First-principles data

formula; system; theory; remark; result
gaseous SnH3Et; name: ethyltrihydridotin; binary-encounter-Bethe (BEB) theory on Hartree-Fock orbitals with an ωB97M-V threshold; not checked against measurements; "electron-impact ionization rate coefficient (Maxwellian electrons, kT = 2 eV) 2.6e-16 m³/s; electron-impact ionization rate coefficient (Maxwellian electrons, kT = 3 eV) 2.3e-15 m³/s; electron-impact ionization rate coefficient (Maxwellian electrons, kT = 5 eV) 1.5e-14 m³/s; electron-impact ionization rate coefficient (Maxwellian electrons, kT = 10 eV) 7.9e-14 m³/s"
amorphous indium gallium zinc oxide with an atomic ratio of In:Ga:Zn = 3:2:1; "Ga atom (neighbours O at 1.85, 1.85 and 1.89 Å; H at 1.60 Å; nearest metal Ga at 3.03 Å; 1.6 Å from the defect) at an O vacancy holding one H (charge +1; as H on metal; the missing O was bonded to 2 In, 1 Ga and 1 Zn; nearest metals Ga at 1.9 Å, Zn at 2.5 Å, In at 2.7 Å, In at 3.1 Å and In at 3.6 Å)"; HSE06 ΔSCF on r²SCAN geometries; "not checked against measurements; a learned potential made the glass; without the cell's charged background, about 0.2 eV higher per unit of positive charge"; core-level Ga 2p binding-energy shift (relative to its element's mean in the defect-free film) -0.13 eV
amorphous InGaZnO4 with a low mass density of 5.24 g cm⁻³; "In atom (neighbours O at 2.07, 2.09, 2.13, 2.13 and 2.21 Å; nearest metal Ga at 3.03 Å; 2.12 Å from the defect) at an O vacancy (charge +1; the missing O was bonded to 2 In and 2 Zn; nearest metals In at 1.8 Å, In at 2.1 Å, Zn at 2.2 Å, Zn at 2.3 Å and Ga at 3.4 Å)"; LAK on r²SCAN geometries; "a learned potential made the glass; this form is never the stable one in HSE06"; "net s spin on the atom (in its PAW sphere) 0.004 electrons; net p spin on the atom (in its PAW sphere) 0.015 electrons; net d spin on the atom (in its PAW sphere) 0.013 electrons"
gas-phase electron-impact dissociative ionization SnH2(CO) + e⁻ → H⁺ + SnH(CO) + 2e⁻; -; ωB97M-V//ωB97X-D3(BJ); not checked against measurements; thermochemical threshold energy at 0 K 16.04 eV
gaseous Mo(CO)5⁺; cation of: pentacarbonylmolybdenum; ωB97M-V//ωB97X-D3(BJ); -; ground-state spin multiplicity 2
intermediate in the gas-phase exchange of ligands between MoO2Cl2 and BH3 to give MoH(O)2Cl and BH2Cl; singlet state, old and new bonds both present; ωB97X-D3(BJ); -; "entropy at 298 K and 1 bar relative to the separated reactants -138.3 J/(mol K); Mo-B distance (additional bond between the two reactants) 2.64 Å; Mo-B Mayer bond order (additional bond between the two reactants) 0.21; total Hirshfeld charge on the first reactant's atoms 0.15 e"
gaseous MoCl5(OMe); -; PBE0-D3(BJ); -; "shortest Mo-Cl distance (centre to ligand) 2.280 Å; longest Mo-Cl distance (centre to ligand) 2.324 Å; Mo-O distance (centre to ligand) 1.805 Å; intrinsic atomic orbital charge on the central Mo 1.39 e; Bader charge on the central Mo 2.44 e"
an isolated pair of neutral Y and Ba atoms; lowest electronic state found, relative to the separate atoms; scalar-relativistic MP2; not checked against measurements; "interaction energy (0.35 Å apart) 8378.9 eV; interaction energy (0.4 Å apart) 5748.1 eV; interaction energy (0.45 Å apart) 4126.4 eV; interaction energy (0.5 Å apart) 3069.6 eV; interaction energy (0.6 Å apart) 1773.2 eV; interaction energy (0.7 Å apart) 1040.4 eV"